First-principles data

r2SCAN+rVV10 predicts that Fddd TiSi2(111) on Fm-3m TaN(100) has a work of separation of 1.82 J m-2, a smallest cross-interface atomic separation of 2.03 angstrom and a V$_{CPD}$ of 1.50 eV.

r2SCAN+rVV10 predicts that a film of Pt$_{2}$Te$_{3}$(0001) on Bi$_{4}$Si$_{3}$O$_{12}$(110) (remark: this method failed a lab check: work of separation) has a work of separation of 0.24 J m-2.

r2SCAN+rVV10 predicts that a film of NiAl(110) on SmRh(110) has a work of separation of 2.81 J m-2, a smallest cross-interface atomic separation of 2.62 angstrom and a V$_{CPD}$ of 1.50 eV.

r2SCAN+rVV10 predicts that a film of GaGeTe(0001) on BaSe$_{3}$(100) has a work of separation of 0.31 J m-2, a smallest cross-interface atomic separation of 3.29 angstrom and an interfacial dipole of -0.21 eV.

r2SCAN+rVV10 predicts that a film of BaNb$_{4}$O$_{6}$(001) on MgAg(100) has a work of separation of 1.25 J m-2, a smallest cross-interface atomic separation of 2.10 angstrom and a V$_{CPD}$ of -0.46 eV.

r2SCAN+rVV10 predicts that Fm-3m HfO2(111) on I41/a ZrGeO4(112) has a work of separation of 2.86 J m-2, a smallest cross-interface atomic separation of 1.80 angstrom and an interfacial dipole of -0.24 eV.

r2SCAN+rVV10 predicts that a film of Bi$_{2}$MoO$_{6}$(110) on KN$_{3}$(112) has a work of separation of 0.53 J m-2, a smallest cross-interface atomic separation of 2.37 angstrom and an interfacial dipole of 0.64 eV.

r2SCAN+rVV10 gives RuAl(110)/MoC(10$\bar{1}$1) a work of separation of 4.10 J m-2, an adhesion work (no more than twice the surface energy of the metal) of 4.10 J m-2, a contact angle (CA) of 59 deg and a vertical distance across the interface of 2.11 angstrom.

r2SCAN+rVV10 predicts that a film of InTe(111) on Pt$_{2}$Te$_{3}$(0001) has a work of separation of 0.52 J m-2, a smallest cross-interface atomic separation of 2.97 angstrom and a V$_{CPD}$ of -0.51 eV.

r2SCAN+rVV10 gives P-31m CaSb2O6(10-12) on I-42d ZnGeP2(100) a work of separation of 1.43 J m-2, a smallest cross-interface atomic separation of 1.64 angstrom and an interfacial dipole of 0.01 eV.

r2SCAN+rVV10 predicts that a film of cubic ZnS(110) on Sr$_{2}$Si(100) has a work of separation of 1.42 J m-2, a smallest cross-interface atomic separation of 2.18 angstrom and an interfacial dipole of 2.31 eV.

r2SCAN+rVV10 predicts that a film of WSe$_{2}$(0001) on ZrS$_{3}$(001) has a work of separation of 0.30 J m-2, a smallest cross-interface atomic separation of 3.49 angstrom and an interfacial dipole of -0.02 eV.

r2SCAN+rVV10 predicts that a film of ZrSiSe(001) on WB(001) has a work of separation of 0.81 J m-2, a smallest cross-interface atomic separation of 2.68 angstrom and a V$_{CPD}$ of 0.19 eV.

r2SCAN+rVV10 predicts that a film of AlGaN$_{2}$(010) [wurtzite (10-10)] on V$_{2}$O$_{5}$(001) has a work of separation of 0.52 J m-2, a smallest cross-interface atomic separation of 1.95 angstrom and an interfacial dipole of -1.60 eV.

r2SCAN+rVV10 predicts that a film of LaPt$_{2}$(110) on MgSc$_{2}$S$_{4}$(110) (remark: this method failed a lab check: work of separation) has a work of separation of 1.88 J m-2.

r2SCAN+rVV10 predicts that a film of InF$_{3}$(10$\bar{1}$4) on RuAl$_{2}$(101) has a work of separation of 2.08 J m-2, a smallest cross-interface atomic separation of 1.75 angstrom and an interfacial dipole of 2.72 eV.